Task: estimate the r2SCAN result for neutral Vac_Sn in tetragonal SnNi6Hf [#123] (32-atom simulation cell).
Answer: N(E) within ~0.4 eV of E_F 0.854 states/eV per atom

Task: estimate the HISS result for the rhombohedral Mn7Zr6 (10-11) surface [#166] (8.4 Å thick layer).
Answer: spin polarization near E_F -16.18 % and highest spin magnetic moment among all atomic sites 3.915 μB

Q: What does HSE06 give for the orthorhombic CrW3B4 (100) surface [#44] (6.1 Å thick layer) (remark: doubtful: it includes the strain energy of another functional's geometry)?
A: The γ_surf is 3.98 J m-2.

Q: What does PBEsol give for the tetragonal GaCoZr4 (101) surface [#124] (6.2 Å thick layer)?
A: The γ_surf is 1.86 J m-2.

Q: What does PBEsol give for Ni3CuAl2 [Cmmm]?
A: The average volume per atom is 11.4 Å³ per atom.

Q: What does r2SCAN give for tetragonal Zn5Cu4 [#139]?
A: The lattice parameter a is 8.148 Å, the unit cell dimension c is 3.439 Å, the density ρ is 8.452 g cm⁻³, the nearest-neighbor distance averaged over all atoms is 2.556 Å and the shortest nearest-neighbor distance is 2.552 Å.

Task: estimate the HSE06+D3 result for monoclinic PtSn2Se2S4 [#8].
Answer: avg. distance from S to its 3 NNs 2.490 Å and avg. distance from Se to its 3 NNs 2.635 Å

Q: What does r2SCAN give for the tetragonal Cr8Mo (101) surface [#139] (10.8 Å thick layer)?
A: The γ_surf is 3.65 J m-2.

Q: What does r2SCAN give for the (11-20) surface of Ag2GaAl4 [R-3m] (4.5 Å film)?
A: The γ_surf is 0.91 J m-2.

Task: estimate the BEEF-vdW result for the orthorhombic ordered Ta0.5Nb0.5Mo (010) surface [#35] (4.6 Å thick layer).
Answer: WF 4.71 eV

Task: estimate the BEEF-vdW result for In_Zn (7-fold site) in hexagonal Zn6La2Ge3 [#189] (1 out of 18) (remark: doubtful: it includes the strain energy of another functional's geometry).
Answer: ΔE_sub 0.66 eV

Q: What does r2SCAN give for the (010) surface of V2IrTe6 [C2/m] (4.0 Å film)?
A: The N(E) within ~0.2 eV of E_F is 0.496 states/eV per atom, the spin polarization near E_F is 32.00 % and the highest spin magnetic moment among all atomic sites is 1.695 μB.

Q: What does HSE06 give for SrMg5Sn2O [Cm]?
A: The calculated E_gap is 0.00 eV.

Q: What does r2SCAN give for the orthorhombic AlIn2NP2 (010) surface [#44] (9.8 Å thick layer)?
A: The VBM depth below vacuum is 4.66 eV.

Q: What does HSE06 give for orthorhombic SnCd3S2TeSe [#25]?
A: The N(E) within ~0.4 eV of E_F is 0.099 states/eV per atom.

Q: What does PBEsol give for the orthorhombic Nb2Hf2CN2 (010) surface [#44] (8.9 Å thick layer)?
A: The γ_surf is 1.87 J m-2.

Task: estimate the r2SCAN result for the (001) surface of InAlTe3 [P21/c] (11.1 Å film).
Answer: E_vac − E_CBM 4.22 eV

Task: estimate the r2SCAN result for neutral Va_C (next to 1 Nb and 5 Ta) in tetragonal V2NbTa3C6 [#99] (48-atom supercell, elemental reference states).
Answer: defect formation enthalpy ΔH_f 0.66 eV

Task: estimate the LDA result for monoclinic Si4C [#5].
Answer: calculated widest band gap in the vicinity of the Fermi level 0.457 eV and calculated energy separation between the highest filled and lowest empty states 0.457 eV
Experiment gives Si0.8C0.2 (alloy, amorphous) a band gap of 2.0 eV (film, plasma-deposited from SiH4 and C2H4).

Q: What does r2SCAN give for neutral Al_Ge in tetragonal AlScGe [#129] (24-atom supercell, elemental reference states)?
A: The defect formation enthalpy ΔH_f is 0.54 eV.

Task: estimate the r2SCAN result for tetragonal SnCd2GeAs4 [#111].
Answer: N(E) within ~0.4 eV of E_F 0.148 states/eV per atom and alloy formation enthalpy from the P-4m2 parent compounds CdGeAs2 and CdSnAs2 2.164 meV/atom

Q: What does LDA give for orthorhombic PtCoWTi [#47]?
A: The N(E) within ~0.4 eV of E_F is 0.914 states/eV per atom.

Q: What does SevenNet-l3i5+D3(BJ) (machine-learned potential) give for tetragonal BiLaO2I2 [#99]?
A: The average volume per atom is 25.7 Å³ per atom.

Q: What does HSE06 give for cubic Fe4VTa [#216]?
A: The N(E) within ~0.4 eV of E_F is 0.298 states/eV per atom, the spin polarization near E_F is 27.18 % and the highest spin magnetic moment among all atomic sites is 2.635 μB.